Simulation summary

According to WC, B3 CaTe (at 1.5 GPa) (remark: doubtful: it includes the strain energy of another functional's geometry) has a ΔH relative to the NiAs structure type of 395.3 meV per atom.